First-principles data

We ran PET-OMat-S (machine-learned potential) on AsGa5N2P2 (R3m) and found that its formation energy per atom is -0.18 eV atom⁻¹. When Au2BaGaGe (I-4m2) is calculated with DFT-r2SCAN, the theoretical energy band gap is 0.00 eV. When ordered ZrSb0.5P0.5 (P63/mmc) is calculated with DFT-HSE06, the theoretical energy band gap is 0.00 eV. When Ni2SbZn (Fm-3m) is calculated with RPA@r2SCAN, the formation energy per atom is -0.13 eV atom⁻¹. We ran DFT-PBEsol on Rb2SiF2Cl4 (C2/m) (remark: without LO-TO splitting) and found that its highest optical phonon frequency at Γ is 812 cm^-1. When AlRhSrZr (F-43m) is calculated with PET-OMat-S (machine-learned potential), the Hill-averaged shear modulus GH is 13.44 GPa, the VRH Young's modulus is 38.33 GPa, the elastic stiffness coefficient c11 is 118.1 GPa, the elastic stiffness coefficient c12 is 70.77 GPa, the elastic stiffness coefficient c44 is 9.02 GPa and the Voigt-Reuss-Hill Poisson ratio ν_VRH is 0.426. We ran DFT-r2SCAN on Ge3PbSi2 (Imm2) (with the lattice vectors of SnSi2Ge3) and found that its density of states within about 0.2 eV of the Fermi energy is 0.025 states/eV per atom. When discandium carbide (P-3m1) is calculated with HSE06+D3(BJ), the density of states within about 0.2 eV of the Fermi energy is 0.481 states/eV per atom and the average Fermi velocity is 2.765 10⁵ m/s. When Al3BP4 (R3m) is calculated with GW (G0W0@r2SCAN), the theoretical minimum direct band gap is 2.168 eV. When Al3N2Sb (I-4m2) is calculated with DFT-PBEsol, the cell volume per atom is 15.6 Å^3/atom. When HgILiSe (R3m) is calculated with mBJ (remark: doubtful), the hole effective mass mh* harmonically averaged over directions is 0.231 m_0. We ran DFT-r2SCAN on AgBrI3Na3 (Pm-3m) (remark: without LO-TO splitting) and found that its highest optical phonon frequency at Γ is 160 cm^-1. We ran DFT-PBEsol on RbAgPtF6 (P312) and found that its formation energy per atom is -1.68 eV atom⁻¹. When RhRuTa2 (P4/mmm) is calculated with PET-OMat-S (machine-learned potential), the Hill-averaged shear modulus GH is 61.23 GPa, the VRH Young's modulus is 169.0 GPa, the elastic stiffness coefficient c11 is 335.6 GPa, the elastic stiffness coefficient c12 is 172.9 GPa, the elastic stiffness coefficient c13 is 182.2 GPa and the elastic stiffness coefficient c33 is 372.9 GPa. When B2CS (I-42d) is calculated with DFT (LDA), the cell volume per atom is 8.6 Å^3/atom. We ran DFT-r2SCAN on Zr2PdCu2 (I4/mmm) and found that its bulk modulus K is 134 GPa.